Calculated properties

Compound, Symmetry, System, Method, Separation between the most favourable binding site and the centre of the dislocation core [angstrom]
Pd, No. 225, "interstitial H at the 1/2⟨110⟩ edge dislocation, b = 1/2⟨110⟩, line direction ⟨112⟩, slip plane (111), defect spacing of 9.5 Å along the line", PBEsol, 3.8